DFT results

With HSE06 hybrid DFT, we obtain for a complex of the Y vacancy and a H interstitial defect in bixbyite Y₂O₃ (charge -1, spin 1/2, on the Y site with 6 O at a mean 2.28 Å, about C1 symmetry, nucleus: Y with 6 O at 2.12 to 2.39 Å, 2.39 Å from the atom with the most spin) (remark: this charge is never the stable one; the isotropic part lacks core polarization) an A_iso(⁸⁹Y) of 5.12 MHz and an Y-89 axial HFCC b (A∥ = a_iso + 2b) of 0.26 MHz.

With HSE06 hybrid DFT, we obtain for Mg on Hf's site next to Y on Hf's site in monoclinic HfO2 (space group P21/c) (charge 0, spin 1/2, about C1 symmetry, nucleus: Y with 7 O at 2.16 to 2.39 Å, part of the defect, 3.23 Å from the atom with the most spin) (remark: the isotropic part lacks core polarization) an A_iso(⁸⁹Y) of -0.71 MHz and an Y-89 axial HFCC b (A∥ = a_iso + 2b) of -0.81 MHz.